DFT results

With DFT (PBEsol), we obtain for Y3GeTe2 [P-3m1] a lowest optical-branch frequency at the BZ center (negative for an imaginary mode) of 79.90 cm^-1.
With MACE-MPA-0 (machine-learned potential), we obtain for AgCu3Ni2Sn2 [R-3m] a lowest optical-branch frequency at the BZ center (negative for an imaginary mode) of 60.11 cm^-1.
With PET-OMAD-S (machine-learned potential), we obtain for Rb3Li2I5 [Immm] a lowest optical-branch frequency at the BZ center (negative for an imaginary mode) of 23.10 cm^-1.
With PET-OMat-S (machine-learned potential), we obtain for Sr6AlSb2 [P-62m] a lowest optical-branch frequency at the BZ center (negative for an imaginary mode) of 53.49 cm^-1.
With MACE-MPA-0 (machine-learned potential), we obtain for monoclinic Al2 In4 Sr3 [C2/m] a lowest optical-branch frequency at the BZ center (negative for an imaginary mode) of 39.67 cm^-1.
Calculations on trigonal Ba1 O8 Ti1 V2 [P-3m1] with SevenNet-0 (machine-learned potential) yield a lowest optical-branch frequency at the BZ center (negative for an imaginary mode) of -43.89 cm^-1.
Calculations on cubic As1 Pd1 Ru1 [F-43m] with PET-MAD-S 1.6 (machine-learned potential) yield a lowest optical-branch frequency at the BZ center (negative for an imaginary mode) of 207.8 cm^-1.
Calculations on rhombohedral Cl6 La1 Na3 [R-3] with SevenNet-0+D3(BJ) (machine-learned potential) yield a lowest optical-branch frequency at the BZ center (negative for an imaginary mode) of 70.57 cm^-1.
Calculations on trigonal Cu5 Ni1 Ru2 [P3m1] with r2SCAN meta-GGA yield a lowest optical-branch frequency at the BZ center (negative for an imaginary mode) of 43.04 cm^-1.
With MACE-MPA-0 (machine-learned potential), we obtain for tetragonal Fe1 Sn4 [P4/mcc] a lowest optical-branch frequency at the BZ center (negative for an imaginary mode) of 15.29 cm^-1.
Calculations on TaW5Mo4 [P4/mmm] with PET-OMAD-S (machine-learned potential) yield a lowest optical-branch frequency at the BZ center (negative for an imaginary mode) of 52.04 cm^-1.
With SevenNet-l3i5+D3(BJ) (machine-learned potential), we obtain for orthorhombic Ag1 Au1 Ca4 N2 [Amm2] a lowest optical-branch frequency at the BZ center (negative for an imaginary mode) of 37.36 cm^-1.
Calculations on orthorhombic S2 Te1 Zn3 [Imm2] with Stillinger-Weber (force field) yield a lowest optical-branch frequency at the BZ center (negative for an imaginary mode) of 96.82 cm^-1.
With PET-OMat-S (machine-learned potential), we obtain for tetragonal Sc3 Zr1 [P4/mmm] a lowest optical-branch frequency at the BZ center (negative for an imaginary mode) of 101.0 cm^-1.
With MACE-MPA-0 (machine-learned potential), we obtain for CsCO3 [R-3c] (remark: doubtful: it relaxed to a cell whose proportions differ from the given one's by over 8%) a lowest optical-branch frequency at the BZ center (negative for an imaginary mode) of -35.61 cm^-1.
With DFT (PBEsol), we obtain for hexagonal Pt1 V3 Zr2 [P6_3/mmc] a lowest optical-branch frequency at the BZ center (negative for an imaginary mode) of 88.68 cm^-1.
Calculations on Ti2Nb2CN3 [C2/m] with PET-OMat-S (machine-learned potential) yield a lowest optical-branch frequency at the BZ center (negative for an imaginary mode) of 137.8 cm^-1.
Calculations on tetragonal Mo5 Ta3 [I4/mmm] with SevenNet-0 (machine-learned potential) yield a lowest optical-branch frequency at the BZ center (negative for an imaginary mode) of 75.62 cm^-1.
Calculations on trigonal As1 Ba1 H1 Mg1 [P3m1] with DFT (PBEsol) yield a lowest optical-branch frequency at the BZ center (negative for an imaginary mode) of 95.24 cm^-1.
Calculations on trigonal C1 N2 Nb2 Zr1 [P-3m1] with PET-OMat-S (machine-learned potential) yield a lowest optical-branch frequency at the BZ center (negative for an imaginary mode) of 102.7 cm^-1.
Calculations on monoclinic Mg1 Pb6 S7 [C2/m] with MACE-MPA-0 (machine-learned potential) yield a lowest optical-branch frequency at the BZ center (negative for an imaginary mode) of -141.6 cm^-1.
Calculations on orthorhombic Cd1 Hg4 S1 Se4 [Imm2] with DFT (PBEsol) yield a lowest optical-branch frequency at the BZ center (negative for an imaginary mode) of 18.17 cm^-1.
With DFT (PBEsol), we obtain for rhombohedral Bi2 Pt1 Se1 [R-3m] a lowest optical-branch frequency at the BZ center (negative for an imaginary mode) of 74.38 cm^-1.
Calculations on tetragonal ordered Ta0.2Nb0.8Ru [P4/m] with DFT (PBEsol) yield a lowest optical-branch frequency at the BZ center (negative for an imaginary mode) of 65.06 cm^-1.